DFT results

We ran r2SCAN meta-GGA on lithium hexafluoroarsenate (LiAsF6) in R-3 and found that its conduction-band effective mass is 0.98 m_e.
We ran DFT (PBEsol) on CdHgZnS3 in P3m1 and found that its mass per unit volume is 5.686 g cm⁻³, its average nearest-neighbour interatomic distance is 2.425 angstrom, its lattice parameter along the a axis is 4.015 angstrom, its c is 9.924 angstrom and its average distance from the S site to its 4 nearest neighbors is 2.469 angstrom.